DFT results

Task: estimate the r2SCAN+rVV10 result for NiNbSe3 in No. 11.
Answer: interband ε2 (0.5 eV) 45, interband ε2 (0.75 eV) 21, interband ε2 (1 eV) 12, interband ε2 (1.25 eV) 12, interband ε2 (1.5 eV) 12 and interband ε2 (2 eV) 13

Q: What does r2SCAN+rVV10 give for Sn2SrBa2Sb4 in No. 12?
A: The interband ε2 (3 eV) is 15 and the interband ε2 (5 eV) is 7.1.

Task: estimate the r2SCAN result for AuNb4C2S in No. 187.
Answer: interband ε2 (3 eV) 16 and interband ε2 (5 eV) 9.7

Task: estimate the r2SCAN result for CaCu4Zn in F-43m.
Answer: interband ε2 (3 eV) 9.4 and interband ε2 (5 eV) 3.8

Q: What does r2SCAN give for Pd3TiLa2Ge4 in No. 115?
A: The interband ε2 (0.5 eV) is 37, the interband ε2 (0.75 eV) is 31, the interband ε2 (1 eV) is 27, the interband ε2 (1.25 eV) is 27, the interband ε2 (1.5 eV) is 26 and the interband ε2 (2 eV) is 18.

Task: estimate the r2SCAN result for NiMg14Y in No. 38.
Answer: interband ε2 (3 eV) 5.2 and interband ε2 (5 eV) 1.4

Task: estimate the r2SCAN result for PtIrRuTa in No. 47.
Answer: interband ε2 (0.5 eV) 16, interband ε2 (0.75 eV) 23, interband ε2 (1 eV) 25, interband ε2 (1.25 eV) 26, interband ε2 (1.5 eV) 24 and interband ε2 (2 eV) 36

Task: estimate the r2SCAN result for Fe4CoGa2 in R-3m.
Answer: interband ε2 (3 eV) 11 and interband ε2 (5 eV) 7.0

Task: estimate the r2SCAN result for In8Pd3Sr3 in No. 71.
Answer: interband ε2 (3 eV) 12 and interband ε2 (5 eV) 4.9

Task: estimate the r2SCAN result for alpha-IrV in No. 65.
Answer: interband ε2 (0.5 eV) 9.4, interband ε2 (0.75 eV) 21, interband ε2 (1 eV) 29, interband ε2 (1.25 eV) 38, interband ε2 (1.5 eV) 35 and interband ε2 (2 eV) 43

Task: estimate the r2SCAN+rVV10 result for TiAg3Se4 in No. 215.
Answer: interband ε2 (3 eV) 7.9 and interband ε2 (5 eV) 3.0

Task: estimate the r2SCAN result for AlGa4In in No. 12.
Answer: interband ε2 (0.5 eV) 137, interband ε2 (0.75 eV) 89, interband ε2 (1 eV) 55, interband ε2 (1.25 eV) 38, interband ε2 (1.5 eV) 34 and interband ε2 (2 eV) 26